{"formula": "AgTeS", "sg": "P1", "xc": "PBEsol", "volume [Å³/atom]": 24.9}